First-principles data

## Bi4 Si1 Y5 [I4/m]
r²SCAN+rVV10 results
V/N: 29.9 A^3/atom

## Al1 B2 Mn1 V1 [Amm2]
DFT (r2SCAN) results
plasma energy ħω_p: 2.55 eV
Fermi velocity vF (rms): 2.12 ×10⁵ m/s
ρ0λ product: 19.0 ×10⁻¹⁶ Ω m²
smallest principal plasma frequency: 1.50 eV
maximum Drude plasma frequency: 3.07 eV
best-axis ρλ: 14.6 ×10⁻¹⁶ Ω m²

## Hf2CuAuGa2 [P3m1]
DFT (r2SCAN) results
number of electrons in occupied 4s states per Ga atom: 1.1
occupied Ga 4s band centre relative to EF: -7.25 eV
number of electrons in occupied 4p states per Ga atom: 2.6
occupied Ga 4p band centre relative to EF: -3.25 eV

## Al1 Nb1 Ti1 V1 [F-43m]
DFT (r2SCAN) results
unscreened Drude ħω_p: 3.21 eV
position of the lowest plasmon resonance: 18.04 eV
opaque-surface solar absorptance α_sol: 44 %
VLT (10 nm film): 16 %
avg. Im ε_inter for λ from 800 to 2500 nm: 25

## Bi2 Fr3 La1 O6 [P-3m1]
r²SCAN+rVV10 results
ab-plane hole mass: 2.3 m0
hole effective mass along [001]: 1.3 m0

## C10H22MnN4O16P4 [P-1]
r²SCAN+U+rVV10 results
spontaneous magnetization: 0.11 T

## Ca8 Rh1 Sn2 [C2/m]
DFT (r2SCAN) results
CIELAB lightness: 75
a*: 0.00
CIELAB b*: -1
CIELAB chroma: 1

## Ca1 Lu2 S4 [Pnma]
DFT (r2SCAN) results
electron effective mass: 0.46 m0

## N8 Na4 Np3 Pa1 [R-3m]
DFT (r2SCAN) results
minimum Np–N interatomic distance: 2.26 Å
minimum Pa–N interatomic distance: 2.30 Å
minimum Na–N interatomic distance: 2.68 Å

## Nb2Fe3Ir [R-3m]
DFT (r2SCAN) results
incompressibility: 196 GPa

## Ba3YPd2O9 [P63/mmc]
DFT (r2SCAN) results
E_f: -2.16 eV atom⁻¹

## B6 Ba2 Mn1 O12 [R-3]
r²SCAN+U results
spontaneous magnetization: 0.24 T

## Ir5 Ru3 [I-4m2]
DFT (r2SCAN) results
absorption cross section per particle volume (C_abs/V) for a small sphere immersed in water, 400 to 700 nm: 6.4 μm²/μm³
absorption cross section per particle volume (C_abs/V) for a small sphere immersed in water, 700 to 1350 nm: 2.0 μm²/μm³

## F2 H1 Na1 [I4/mcm]
DFT (r2SCAN) results
shear modulus: 25.5 GPa
elastic modulus (E): 64.3 GPa
Poisson's ratio: 0.26
calculated density: 2.70 g cm⁻³
inverse volume compressibility: 43.6 GPa
Ranganathan–Ostoja-Starzewski anisotropy index: 1.6
experiment: F2 H1 Na1 (R-3m): density = 2.14 g/cm³

## B3 Cu2 Ir3 Pt1 [Amm2]
DFT (r2SCAN) results
CIELAB lightness: 77
a*: 0.00
CIELAB b*: 2
CIELAB chroma: 2

## Al1 Pd5 Y1 [P4/mmm]
DFT (r2SCAN) results
absorption cross section per particle volume (C_abs/V) for a small sphere immersed in water, 400 to 700 nm: 12 μm²/μm³
absorption cross section per particle volume (C_abs/V) for a small sphere immersed in water, 700 to 1350 nm: 6.4 μm²/μm³

## Ga3 Ge1 Rh2 Sc2 [Cm]
DFT (r2SCAN) results
electronic DOS at the Fermi energy: 0.48 per eV per atom

## Nb2 Pd8 Ti1 [C2/m]
DFT (r2SCAN) results
avg. Im ε_inter for λ from 800 to 2500 nm: 44

## Li3Mg2SbS6 [C2/m]
DFT (r2SCAN) results
hole mass 12° off [101]: 0.78 m0
hole mass 12° off [10−1]: 1.2 m0
mh* along b: 1.2 m0

## Ca4 Mg1 Zn3 [R-3m]
DFT (r2SCAN) results
Ca 3d partial density of states at the Fermi level per eV per Ca atom: 0.72
Zn 3d partial density of states at the Fermi level per eV per Zn atom: 0.005

## SrPd2InGa [P4/nmm]
DFT (r2SCAN) results
electronic DOS at the Fermi energy: 0.48 per eV per atom

## Ge1 I4 O12 [P-1]
r²SCAN+rVV10 shifted to the HSE06 gap results
real part of the refractive index at 589 nm with the electric field 31° off the a axis: 2.02
refractive index at 37° from [001] at a wavelength of 589 nm: 2.17
RI at 589 nm (vibration direction 17° from b): 2.22

## In1 Ni2 Sc2 [Cmmm]
DFT (r2SCAN) results
shear modulus: 39.6 GPa
elastic modulus (E): 105 GPa
Poisson's ratio: 0.32
calculated density: 6.16 g cm⁻³
inverse volume compressibility: 97.8 GPa
Ranganathan–Ostoja-Starzewski anisotropy index: 1.5

## Ga1 H1 Ra1 Si1 [P3m1]
DFT (r2SCAN) results
energy separation ΔE to the next valence band: 0.00 eV

## S2 Sb1 [P2_1]
r²SCAN+rVV10 results
electron effective mass: 0.45 m0

## gaudefroyite (Ca4Mn3O3(BO3)3(CO3))
r²SCAN+U results
electron effective mass mn* (density of states): 5.1 m0
NC (300 K): 2.9e+20 cm⁻³
energy offset of the next same-spin conduction band: 0.00 eV
E_CBM(opposite spin) − E_CBM: 1.19 eV
hole effective mass mh*: 5.4 m0
effective hole mass for density of states calculations: 3.9 m0

## C4H6HgN8 [I4_1/a]
r²SCAN+rVV10 results
effective mass of conduction electrons within the a–b plane: 0.72 m0
electron effective mass along [001]: 1.1 m0

## Be2 F8 K1 V1 [R-3]
r²SCAN+U results
ab-plane hole mass: 34 m0

## Ag1 C1 Rh1 Sr2 [P4/mmm]
DFT (r2SCAN) results
CIELAB lightness: 75
a*: 1
CIELAB b*: 4
CIELAB chroma: 4

## Ca1 H6 N3 Rb1 [C2/c]
DFT (r2SCAN) results
electron effective mass me* at 10° from c: 0.42 m0
electron eff. mass (10° off the (100) normal): 0.49 m0
me*[010]: 0.55 m0

## I2 Pd1 Te1 [P-1]
r²SCAN+rVV10 results
mean Pd Bader volume: 18.8 Å³
mean Te Bader volume: 26.9 Å³
mean I Bader volume: 39.7 Å³

## K1 O2 Pu1 [P6_3/mmc]
DFT (r2SCAN) results
V/N: 17.4 A^3/atom